Calculated properties

crystal, space group, functional, result
Ba4IrAuBr2, P2/m, r2SCAN+rVV10, plasma frequency 2.65 eV; rms Fermi velocity 3.83 ×10⁵ m/s; resistivity times mean free path 28.1 ×10⁻¹⁶ Ω m²; lowest plasma frequency 1.38 eV; highest plasma frequency 3.20 eV; resistivity times mean free path along best axis 20.5 ×10⁻¹⁶ Ω m²
HfNi4Ga, F-43m, r2SCAN, plasma frequency 3.17 eV; rms Fermi velocity 2.95 ×10⁵ m/s; resistivity times mean free path 15.6 ×10⁻¹⁶ Ω m²
Zr3Mn, P4/mmm, r2SCAN, plasma frequency 3.61 eV; rms Fermi velocity 3.26 ×10⁵ m/s; resistivity times mean free path 13.3 ×10⁻¹⁶ Ω m²; lowest plasma frequency 2.58 eV; highest plasma frequency 4.03 eV; resistivity times mean free path along best axis 10.7 ×10⁻¹⁶ Ω m²
La5In2Ga, Pbam, r2SCAN, plasma frequency 1.85 eV; rms Fermi velocity 2.52 ×10⁵ m/s; resistivity times mean free path 38.7 ×10⁻¹⁶ Ω m²; lowest plasma frequency 1.47 eV; highest plasma frequency 2.25 eV; resistivity times mean free path along best axis 27.6 ×10⁻¹⁶ Ω m²
Sc4Ni3Ru, P4/mmm, r2SCAN, plasma frequency 5.06 eV; rms Fermi velocity 5.24 ×10⁵ m/s; resistivity times mean free path 10.5 ×10⁻¹⁶ Ω m²; lowest plasma frequency 4.74 eV; highest plasma frequency 5.65 eV; resistivity times mean free path along best axis 8.72 ×10⁻¹⁶ Ω m²
ScFe4Ru, F-43m, r2SCAN, plasma frequency 2.80 eV; rms Fermi velocity 4.40 ×10⁵ m/s; resistivity times mean free path 28.8 ×10⁻¹⁶ Ω m²; spin polarisation of current 53 %
Ti8In2Sb, C2/m, r2SCAN, plasma frequency 1.35 eV; rms Fermi velocity 1.64 ×10⁵ m/s; resistivity times mean free path 48.0 ×10⁻¹⁶ Ω m²; lowest plasma frequency 0.95 eV; highest plasma frequency 1.75 eV; resistivity times mean free path along best axis 30.0 ×10⁻¹⁶ Ω m²
Ca2IrZnN, P4/mmm, r2SCAN, plasma frequency 4.11 eV; rms Fermi velocity 7.13 ×10⁵ m/s; resistivity times mean free path 21.3 ×10⁻¹⁶ Ω m²; lowest plasma frequency 4.00 eV; highest plasma frequency 4.17 eV; resistivity times mean free path along best axis 21.0 ×10⁻¹⁶ Ω m²
Zr3Co3Zn, Cmcm, r2SCAN, plasma frequency 3.23 eV; rms Fermi velocity 3.23 ×10⁵ m/s; resistivity times mean free path 16.6 ×10⁻¹⁶ Ω m²; lowest plasma frequency 2.16 eV; highest plasma frequency 4.29 eV; resistivity times mean free path along best axis 10.4 ×10⁻¹⁶ Ω m²
BaSr2PtO6, P21/c, r2SCAN, plasma frequency 1.04 eV; rms Fermi velocity 1.24 ×10⁵ m/s; resistivity times mean free path 60.6 ×10⁻¹⁶ Ω m²; lowest plasma frequency 0.95 eV; highest plasma frequency 1.16 eV; resistivity times mean free path along best axis 50.9 ×10⁻¹⁶ Ω m²
Ce4N2S3, C2/m, r2SCAN, plasma frequency 0.81 eV; rms Fermi velocity 0.92 ×10⁵ m/s; resistivity times mean free path 109 ×10⁻¹⁶ Ω m²; lowest plasma frequency 0.49 eV; highest plasma frequency 1.10 eV; resistivity times mean free path along best axis 72.9 ×10⁻¹⁶ Ω m²
La2Sn3, P-1, r2SCAN, plasma frequency 2.00 eV; rms Fermi velocity 3.34 ×10⁵ m/s; resistivity times mean free path 44.0 ×10⁻¹⁶ Ω m²; lowest plasma frequency 1.64 eV; highest plasma frequency 2.27 eV; resistivity times mean free path along best axis 35.5 ×10⁻¹⁶ Ω m²
Co5RhPt2, I4mm, r2SCAN, plasma frequency 5.23 eV; rms Fermi velocity 5.05 ×10⁵ m/s; resistivity times mean free path 12.3 ×10⁻¹⁶ Ω m²; lowest plasma frequency 5.05 eV; highest plasma frequency 5.58 eV; resistivity times mean free path along best axis 11.2 ×10⁻¹⁶ Ω m²
YbAuAl, Pnma, r2SCAN, plasma frequency 3.14 eV; rms Fermi velocity 3.27 ×10⁵ m/s; resistivity times mean free path 17.6 ×10⁻¹⁶ Ω m²; lowest plasma frequency 2.68 eV; highest plasma frequency 3.62 eV; resistivity times mean free path along best axis 13.4 ×10⁻¹⁶ Ω m²
LaFeSiN, P4/nmm, r2SCAN, plasma frequency 2.90 eV; rms Fermi velocity 4.37 ×10⁵ m/s; resistivity times mean free path 28.0 ×10⁻¹⁶ Ω m²; lowest plasma frequency 2.48 eV; highest plasma frequency 3.09 eV; resistivity times mean free path along best axis 24.9 ×10⁻¹⁶ Ω m²
La2PdAgAs2O2, P-4m2, r2SCAN, plasma frequency 3.22 eV; rms Fermi velocity 3.95 ×10⁵ m/s; resistivity times mean free path 19.9 ×10⁻¹⁶ Ω m²; lowest plasma frequency 0.86 eV; highest plasma frequency 3.89 eV; resistivity times mean free path along best axis 13.8 ×10⁻¹⁶ Ω m²